Simulation summary

crystal	case	method	remark	In 1s binding energy shift in the initial-state approximation, relative to the In mean in the pristine film [eV]	initial-state indium 1s core-electron binding energy minus that of the same atom without the defect [eV]
a-In-Zn-O (cation ratio In:Zn = 5:1)	In atom (bonded to 6 O; to 5 O without the defect; 2.88 Å from the defect) at interstitial H (charge -1; as a hydroxyl; nearest metals Zn at 2.4 Å, In at 2.6 Å, In at 2.6 Å, In at 2.7 Å and In at 2.9 Å)	DFT (r2SCAN)	not checked against measurements; a learned potential made the glass; metals trap two of the electrons, and in HSE06 such forms are almost never as stable as charge +1; includes a lasting rearrangement of the glass; without the cell's charged background, about 0.2 eV higher per unit of positive charge; with the core hole its sign may differ	0.03	-0.27
amorphous multicomponent oxide with In, Ga and Zn cations in a mole ratio of 3:2:1	In atom (bonded to 6 O; 3.94 Å from the defect) at interstitial H (charge +1; as a hydroxyl; nearest metals Ga at 2.4 Å, In at 2.6 Å, Ga at 2.7 Å, Ga at 3.1 Å and Ga at 3.2 Å)	DFT (r2SCAN)	not checked against measurements; a learned potential made the glass; includes a lasting rearrangement of the glass; without the cell's charged background, about 0.2 eV higher per unit of positive charge; with the core hole its sign may differ	-0.38	0.14
amorphous In2O3	In atom (bonded to 5 O; 3.58 Å from the defect) at interstitial H (charge -1; as H on metal; nearest metals In at 1.9 Å, In at 2.8 Å, In at 2.8 Å, In at 3.1 Å and In at 3.5 Å)	DFT (r2SCAN)	not checked against measurements; a learned potential made the glass; usually not the lowest form at this charge; without the cell's charged background, about 0.2 eV higher per unit of positive charge; with the core hole its sign may differ	0.19	0.01
amorphous In-Ga oxide (In:Ga = 3:1)	In atom (bonded to 6 O; 3.59 Å from the defect) at interstitial H (charge -1; as H on metal; nearest metals Ga at 1.7 Å, In at 2.0 Å, Ga at 2.6 Å, In at 3.6 Å and Ga at 3.7 Å)	DFT (r2SCAN)	not checked against measurements; a learned potential made the glass; usually not the lowest form at this charge; without the cell's charged background, about 0.2 eV higher per unit of positive charge; with the core hole its sign may differ	-0.08	-0.12
amorphous In-Ga oxide (In:Ga = 1:2)	In atom (neighbours O at 2.09, 2.10, 2.13, 2.30 and 2.38 Å; H at 1.81 Å; nearest metal Ga at 3.00 Å; 1.81 Å from the defect) at interstitial H (charge -1; as H on metal; nearest metals In at 1.8 Å, Ga at 1.9 Å, Ga at 2.6 Å, In at 2.7 Å and Ga at 3.2 Å)	DFT (r2SCAN)	not checked against measurements; a learned potential made the glass; usually not the lowest form at this charge; without the cell's charged background, about 0.2 eV higher per unit of positive charge; with the core hole its sign may differ	-0.09	-0.37
amorphous multicomponent oxide with In, Ga and Zn cations in a mole ratio of 5:1:3	In atom (bonded to 5 O; 3.83 Å from the defect) at an O vacancy holding one H (charge +1; as H on metal; the missing O was bonded to 2 In and 2 Zn; nearest metals In at 1.9 Å, Zn at 2.0 Å, Zn at 2.4 Å, In at 2.6 Å and Ga at 3.5 Å)	DFT (r2SCAN)	not checked against measurements; a learned potential made the glass; without the cell's charged background, about 0.2 eV higher per unit of positive charge; with the core hole its sign may differ	0.31	0.15
amorphous multicomponent oxide with In, Ga and Zn cations in a mole ratio of 2:1:2	In atom (bonded to 5 O; 2.96 Å from the defect) at interstitial H (charge -1; as H on metal; nearest metals Zn at 1.7 Å, Zn at 1.8 Å, In at 3.0 Å, Ga at 3.0 Å and In at 3.2 Å)	DFT (r2SCAN)	not checked against measurements; a learned potential made the glass; usually not the lowest form at this charge; without the cell's charged background, about 0.2 eV higher per unit of positive charge; with the core hole its sign may differ	0.39	0.08
amorphous In-Ga-Zn oxide (In:Ga:Zn = 3:1:1)	In atom (bonded to 5 O and 1 H; to 6 O without the defect; 2.04 Å from the defect) at an O vacancy holding one H (charge +1; as H on metal; the missing O was bonded to 4 In; nearest metals In at 2.1 Å, In at 2.2 Å, In at 2.6 Å, In at 2.6 Å and In at 3.7 Å)	DFT (r2SCAN)	not checked against measurements; a learned potential made the glass; without the cell's charged background, about 0.2 eV higher per unit of positive charge; with the core hole its sign may differ	0.48	0.44
a-In-Zn-O (cation ratio In:Zn = 1:2)	In atom (bonded to 5 O and 1 H; to 6 O without the defect; 2.37 Å from the defect) at an O vacancy with one H 2.5 Å away (charge -1; as H on metal; the missing O was bonded to 1 In and 3 Zn; the metals nearest to the vacant site are In at 1.6 Å, Zn at 1.8 Å, Zn at 1.8 Å, Zn at 2.1 Å and In at 3.4 Å)	DFT (r2SCAN)	not checked against measurements; a learned potential made the glass; it may ionize in a larger cell; metals trap two of the electrons, and in HSE06 such forms are almost never as stable as charge +1; without the cell's charged background, about 0.2 eV higher per unit of positive charge; with the core hole its sign may differ	0.24	-0.21
amorphous In-Ga-Zn oxide (In:Ga:Zn = 4:1:1)	In atom (with a share of the trapped electrons; neighbours O at 2.05, 2.19, 2.28 and 2.47 Å; nearest metal In at 2.89 Å; 5.79 Å from the defect) at interstitial H (charge -1; as a hydroxyl; nearest metals In at 2.6 Å, In at 2.7 Å, In at 2.8 Å, Zn at 3.2 Å and In at 3.2 Å)	DFT (r2SCAN)	not checked against measurements; a learned potential made the glass; it may ionize in a larger cell; metals trap two of the electrons, and in HSE06 such forms are almost never as stable as charge +1; without the cell's charged background, about 0.2 eV higher per unit of positive charge; with the core hole its sign may differ	0.07	0.15
a-In-Ga-O (cation ratio In:Ga = 1:5)	In atom (bonded to 6 O; 3.43 Å from the defect) at an O vacancy (charge +2; the missing O was bonded to 1 In and 2 Ga; nearest metals Ga at 2.5 Å, In at 2.7 Å, In at 3.4 Å, Ga at 3.6 Å and Ga at 3.7 Å)	DFT (r2SCAN)	not checked against measurements; a learned potential made the glass; includes a lasting rearrangement of the glass; without the cell's charged background, about 0.2 eV higher per unit of positive charge; with the core hole its sign may differ	-0.13	-0.30
amorphous multicomponent oxide with In, Ga and Zn cations in a mole ratio of 1:2:1	In atom (bonded to 6 O; 2.67 Å from the defect) at interstitial H (charge +1; as a hydroxyl; nearest metals Zn at 2.4 Å, Ga at 2.5 Å, In at 2.7 Å, Zn at 2.8 Å and Zn at 2.9 Å)	DFT (r2SCAN)	not checked against measurements; a learned potential made the glass; without the cell's charged background, about 0.2 eV higher per unit of positive charge; with the core hole its sign may differ	0.07	0.15
amorphous multicomponent oxide with In, Ga and Zn cations in a mole ratio of 5:1:6	In atom (bonded to 6 O; to 5 O without the defect; 3.78 Å from the defect) at an O vacancy with one H 2.5 Å away (charge -1; as H on metal; the missing O was bonded to 3 In; the metals nearest to the vacant site are In at 1.9 Å, In at 2.2 Å, In at 2.4 Å, In at 2.5 Å and Ga at 3.6 Å)	DFT (r2SCAN)	not checked against measurements; a learned potential made the glass; it may ionize in a larger cell; metals trap two of the electrons, and in HSE06 such forms are almost never as stable as charge +1; includes a lasting rearrangement of the glass; without the cell's charged background, about 0.2 eV higher per unit of positive charge; with the core hole its sign may differ	-0.50	-0.60
amorphous In-Ga-Zn oxide (In:Ga:Zn = 1:4:1)	In atom (bonded to 5 O; to 4 O without the defect; 2.12 Å from the defect) at an O vacancy (charge +2; the missing O was bonded to 1 In and 2 Ga; nearest metals Ga at 2.1 Å, In at 2.1 Å, Ga at 2.6 Å, Ga at 3.0 Å and In at 3.5 Å)	DFT (r2SCAN)	not checked against measurements; a learned potential made the glass; without the cell's charged background, about 0.2 eV higher per unit of positive charge; with the core hole its sign may differ	0.03	-0.12
amorphous In-Zn oxide (In:Zn = 2:1)	In atom (with a share of the trapped electrons; neighbours O at 2.14, 2.16, 2.21 and 2.62 Å; nearest metal Zn at 2.65 Å; 3.39 Å from the defect) at interstitial H (charge -1; as a hydroxyl; nearest metals Zn at 2.4 Å, Zn at 2.6 Å, In at 2.7 Å, In at 2.8 Å and In at 2.8 Å)	DFT (r2SCAN)	not checked against measurements; a learned potential made the glass; it may ionize in a larger cell; metals trap two of the electrons, and in HSE06 such forms are almost never as stable as charge +1; without the cell's charged background, about 0.2 eV higher per unit of positive charge; with the core hole its sign may differ	0.20	-0.17
a-In-Ga-O (cation ratio In:Ga = 2:1)	In atom (with a share of the trapped electrons; neighbours O at 2.20, 2.22, 2.27, 2.30 and 2.44 Å; nearest metal Ga at 2.93 Å; 2.07 Å from the defect) at an O vacancy (charge 0; the missing O was bonded to 1 In and 2 Ga; nearest metals Ga at 1.5 Å, In at 2.1 Å, Ga at 2.1 Å, In at 3.0 Å and In at 3.5 Å)	DFT (r2SCAN)	not checked against measurements; a learned potential made the glass; with the core hole its sign may differ	0.68	0.24
amorphous In-Zn oxide (In:Zn = 1:3)	In atom (bonded to 6 O; 3.69 Å from the defect) at interstitial H (charge -1; as a hydroxyl; nearest metals Zn at 2.3 Å, Zn at 2.4 Å, Zn at 2.4 Å, In at 2.7 Å and Zn at 2.8 Å)	DFT (r2SCAN)	not checked against measurements; a learned potential made the glass; it may ionize in a larger cell; metals trap two of the electrons, and in HSE06 such forms are almost never as stable as charge +1; includes a lasting rearrangement of the glass; without the cell's charged background, about 0.2 eV higher per unit of positive charge; with the core hole its sign may differ	-0.04	-0.13
amorphous In-Zn oxide (In:Zn = 1:5)	In atom (bonded to 5 O and 1 H; to 6 O without the defect; 2.27 Å from the defect) at an O vacancy holding one H (charge -1; as H on metal; the missing O was bonded to 1 In and 3 Zn; nearest metals Zn at 1.9 Å, Zn at 2.0 Å, Zn at 2.1 Å, In at 2.6 Å and Zn at 3.1 Å)	DFT (r2SCAN)	not checked against measurements; a learned potential made the glass; metals trap two of the electrons, and in HSE06 such forms are almost never as stable as charge +1; without the cell's charged background, about 0.2 eV higher per unit of positive charge; with the core hole its sign may differ	0.11	0.23
amorphous multicomponent oxide with In, Ga and Zn cations in a mole ratio of 10:1:1	In atom (bonded to 5 O; to 6 O without the defect; 3.85 Å from the defect) at an O vacancy holding two H (charge +2; as one H on metal and a hydroxyl; the missing O was bonded to 3 In and 1 Ga; nearest metals Ga at 1.8 Å, In at 2.2 Å, In at 2.5 Å, In at 2.8 Å and In at 3.6 Å)	DFT (r2SCAN)	not checked against measurements; a learned potential made the glass; includes a lasting rearrangement of the glass; without the cell's charged background, about 0.2 eV higher per unit of positive charge; with the core hole its sign may differ	-0.20	0.09
a-In-Ga-O (cation ratio In:Ga = 1:1)	In atom (neighbours O at 2.07, 2.08, 2.09 and 2.31 Å; H at 1.83 Å; nearest metal In at 3.28 Å; 1.83 Å from the defect) at an O vacancy holding one H (charge -1; as H on metal; the missing O was bonded to 3 In and 1 Ga; nearest metals Ga at 1.7 Å, In at 2.0 Å, In at 2.4 Å, In at 2.7 Å and In at 2.9 Å)	DFT (r2SCAN)	not checked against measurements; a learned potential made the glass; the structure isn't a minimum in HSE06; it may ionize in a larger cell; metals trap two of the electrons, and in HSE06 such forms are almost never as stable as charge +1; without the cell's charged background, about 0.2 eV higher per unit of positive charge; with the core hole its sign may differ	0.13	-0.10
amorphous In-Ga-Zn oxide (In:Ga:Zn = 4:2:3)	In atom (bonded to 4 O; 3.45 Å from the defect) at an O vacancy (charge +2; the missing O was bonded to 2 In, 1 Ga and 1 Zn; nearest metals In at 2.1 Å, Zn at 2.3 Å, Ga at 2.5 Å, In at 2.7 Å and In at 3.4 Å)	DFT (r2SCAN)	not checked against measurements; a learned potential made the glass; without the cell's charged background, about 0.2 eV higher per unit of positive charge; with the core hole its sign may differ	0.56	0.25
amorphous multicomponent oxide with In, Ga and Zn cations in a mole ratio of 2:1:1	In atom (bonded to 5 O; 2.79 Å from the defect) at an O vacancy holding two H (charge +2; as one H on metal and a hydroxyl; the missing O was bonded to 1 In, 2 Ga and 1 Zn; nearest metals Ga at 1.7 Å, Zn at 2.0 Å, In at 2.2 Å, Ga at 2.9 Å and In at 3.8 Å)	DFT (r2SCAN)	not checked against measurements; a learned potential made the glass; without the cell's charged background, about 0.2 eV higher per unit of positive charge; with the core hole its sign may differ	0.17	-0.05
amorphous multicomponent oxide with In, Ga and Zn cations in a mole ratio of 2:3:1	In atom (bonded to 6 O; to 5 O without the defect; 3.65 Å from the defect) at an O vacancy holding two H (charge 0; as two H on metals; the missing O was bonded to 1 In and 2 Ga; nearest metals Ga at 1.8 Å, In at 2.2 Å, Ga at 2.4 Å, Ga at 3.4 Å and Ga at 3.8 Å)	DFT (r2SCAN)	not checked against measurements; a learned potential made the glass; with the core hole its sign may differ	-0.18	-0.17
amorphous multicomponent oxide with In, Ga and Zn cations in a mole ratio of 2:1:3	In atom (bonded to 5 O; 2.72 Å from the defect) at interstitial H (charge +1; as a hydroxyl; nearest metals In at 2.6 Å, Ga at 2.6 Å, In at 2.7 Å, In at 3.1 Å and In at 3.2 Å)	DFT (r2SCAN)	not checked against measurements; a learned potential made the glass; includes a lasting rearrangement of the glass; without the cell's charged background, about 0.2 eV higher per unit of positive charge; with the core hole its sign may differ	0.23	-0.02
amorphous multicomponent oxide with In, Ga and Zn cations in a mole ratio of 1:1:2	In atom (bonded to 6 O; 2.97 Å from the defect) at interstitial H (charge +1; as a hydroxyl; nearest metals Zn at 2.4 Å, Zn at 2.6 Å, Zn at 2.8 Å, Ga at 2.9 Å and In at 3.0 Å)	DFT (r2SCAN)	not checked against measurements; a learned potential made the glass; includes a lasting rearrangement of the glass; without the cell's charged background, about 0.2 eV higher per unit of positive charge; with the core hole its sign may differ	-0.11	0.46